formula & case & theory & remark & result \\
\hline
non-crystalline Ga-Zn oxide of metal composition Ga:Zn = 2:1 & O atom (neighbours Ga at 1.82 Å (which has 4 O), Ga at 1.89 Å (5 O), Ga at 2.00 Å (5 O)), pristine structure from quench run 4, 1 eV line broadening, absolute energy scale set by the measured peak of ZnO & r2SCAN with half a core hole & not checked against measurements; a learned potential made the glass & O K-edge absorption intensity at the top of peak 1 of 3 (as a cross section) 1.28 Mb; O K-edge XAS intensity at the top of peak 2 of 3 (as a cross section) 0.90 Mb; O K-edge absorption cross section at the 3rd of 3 peaks 0.49 Mb \\
amorphous InGaZnO4 of low density (5.53 g/cm³) & O atom (neighbours Ga at 1.80 Å (which has 4 O), Ga at 1.83 Å (4 O), In at 2.17 Å (6 O)), defect-free, quenched sample 7, 1 eV broadening, energy scale calibrated to ZnO's measured peak & LAK with a full core hole on r2SCAN geometries & not checked against measurements; a learned potential made the glass & height of the only peak in the O K-edge absorption cross-section 1.25 Mb \\
amorphous form of In$_{2}$O$_{3}$ & O atom (neighbours In at 2.12 Å (which has 6 O), In at 2.14 Å (6 O), In at 2.16 Å (5 O)), pristine structure from quench run 6, 1 eV line broadening, absolute energy scale set by the measured peak of ZnO & r2SCAN with a full core hole & not checked against measurements; a learned potential made the glass & O K-edge absorption intensity at the top of peak 1 of 2 (as a cross section) 1.04 Mb; O K-edge XAS intensity at the top of peak 2 of 2 (as a cross section) 0.84 Mb \\
non-crystalline In-Ga oxide of metal composition In:Ga = 1:5 & O atom (neighbours Ga at 1.91 Å (which has 4 O), Ga at 2.00 Å (5 O), In at 2.18 Å (5 O), In at 2.33 Å (6 O)), pristine structure from quench run 5, 1 eV line broadening, absolute energy scale set by the measured peak of ZnO & r2SCAN with half a core hole & not checked against measurements; a learned potential made the glass & O K-edge absorption intensity at the top of peak 1 of 4 (as a cross section) 1.03 Mb; O K-edge XAS intensity at the top of peak 2 of 4 (as a cross section) 1.35 Mb; O K-edge absorption cross section at the 3rd of 4 peaks 1.19 Mb; O K-edge XAS intensity at the top of peak 4 of 4 (as a cross section) 0.47 Mb \\
amorphous In-Ga-Zn-O (In:Ga:Zn = 2:2:1) & O atom (neighbours Ga at 1.86 Å (which has 4 O), Zn at 1.95 Å (4 O), Zn at 1.97 Å (4 O)), pristine structure from quench run 5, 1 eV line broadening, absolute energy scale set by the measured peak of ZnO & r2SCAN with half a core hole & not checked against measurements; a learned potential made the glass & O K-edge absorption intensity at the top of peak 1 of 2 (as a cross section) 1.01 Mb; O K-edge XAS intensity at the top of peak 2 of 2 (as a cross section) 1.20 Mb \\